First-principles data

At the PBEsol on HSE06 geometries level, the W_Hf-Sr_Hf complex in baddeleyite-type HfO2 (charge -2, spin 1, about C1 symmetry, nucleus: O with 2 Hf at 2.04 to 2.09 Å and 1 W at 2.08 Å, 2.08 Å from the atom with the most spin) shows a ¹⁷O isotropic hyperfine coupling constant of 3.10 MHz, an electron–nuclear dipolar coupling constant T for ¹⁷O (A∥ = A_iso + 2T) of -2.31 MHz, a CQ(¹⁷O) of -2.82 MHz and a local spin population from Voronoi analysis of 0.083 electrons.
According to PBEsol on HSE06 geometries, Mg on Al's site next to Si on Al's site in θ-Al2O3 (space group C2/m) (charge +1, spin 1/2, on the Al site with 4 O at a mean 1.77 Å and the Al site with 6 O at a mean 1.93 Å, about C1 symmetry, nucleus: O with 2 Al at 1.83 to 1.96 Å and 1 Mg at 2.12 Å, with the most spin) (remark: HSE06, which gave the structure, may spread the hole too far) has a ¹⁷O isotropic hyperfine coupling constant of -19.1 MHz, an electron–nuclear dipolar coupling constant T for ¹⁷O (A∥ = A_iso + 2T) of -64.5 MHz, a CQ(¹⁷O) of -6.04 MHz and a local spin population from Voronoi analysis of 0.437 electrons.
According to HSE06 hybrid DFT, the point defect Os_Zr in baddeleyite (ZrO2) (charge +3, spin 1/2, about C1 symmetry, nucleus: O with 1 Os at 1.94 Å and 3 Zr at 2.28 to 2.49 Å, 1.94 Å from the atom with the most spin) has a ¹⁷O isotropic hyperfine coupling constant of -6.26 MHz, an electron–nuclear dipolar coupling constant T for ¹⁷O (A∥ = A_iso + 2T) of -16.1 MHz, a CQ(¹⁷O) of -6.85 MHz, an EFG asymmetry parameter η of 0.39, a local spin population from Voronoi analysis of 0.081 electrons and a spin-up minus spin-down s occupation in the atom's PAW sphere of 0.001 electrons.
At the PBEsol on HSE06 geometries level, the Mg_Ga-Hf_Ga complex in beta-Ga2O3 (charge +1, spin 1/2, on the Ga site with 6 O at a mean 2.00 Å and the Ga site with 6 O at a mean 2.00 Å, about C1 symmetry, nucleus: O with 2 Ga at 1.92 to 2.09 Å and 1 Mg at 2.12 Å, with the most spin) shows a ¹⁷O isotropic hyperfine coupling constant of -21.8 MHz, an electron–nuclear dipolar coupling constant T for ¹⁷O (A∥ = A_iso + 2T) of -76.8 MHz, a CQ(¹⁷O) of -6.35 MHz and a local spin population from Voronoi analysis of 0.527 electrons.
At the r2SCAN on HSE06 geometries level, the Zr_Si-S_O complex in α-quartz SiO2 (space group P3221, No. 154) (charge +3, spin 1/2, about C1 symmetry, nucleus: O with 2 Si at 1.62 to 1.63 Å, 2.77 Å from the atom with the most spin) (remark: in a test radical the isotropic part was over 25% off the all-electron value) shows a ¹⁷O isotropic hyperfine coupling constant of -22.4 MHz and an electron–nuclear dipolar coupling constant T for ¹⁷O (A∥ = A_iso + 2T) of -7.19 MHz.
At the r2SCAN on HSE06 geometries level, La on Hf's site next to Y on Zr's site in HfZrO4 (space group Pc) (polar orthorhombic phase, Hf and Zr in alternate (001) planes, charge -1, spin 1/2, about C1 symmetry, nucleus: O with 2 Hf at 2.13 to 2.20 Å, 1 Zr at 2.27 Å and 1 O at 2.28 Å, with the most spin) (remark: this charge is never the stable one; the defect's images may have set the spin's place; in a test radical the isotropic part was over 25% off the all-electron value) shows a ¹⁷O isotropic hyperfine coupling constant of -80.3 MHz and an electron–nuclear dipolar coupling constant T for ¹⁷O (A∥ = A_iso + 2T) of -80.4 MHz.